Simulation summary

crystal	system	functional	remark	result
e⁻ + Sb(t-Bu)Cl2 → [Sb(t-Bu)Cl2]⁻* → SbCl2 + t-Bu⁻, gas phase	-	B2GP-PLYP-D3(BJ)//ωB97X-D3(BJ)	not checked against measurements	thermodynamic energy threshold E_thr at 0 K 2.41 eV
Si2N2O	recoiling Si atom, sinoite structure, axes c < b < a, bonded to 3 N and 1 O, 200-atom cell at 0 K, kicked along [-1 -0.34 0.94], 36° from pointing at a bonded neighbour, on a line that passes 0.9 Å from the N atom 3.8 Å ahead, one trajectory after a recoil of 32.6 eV	RPBE on r2SCAN geometries	not checked against measurements; run without spin, though a magnetic state lies lower	stored defect energy after relaxation 14.46 eV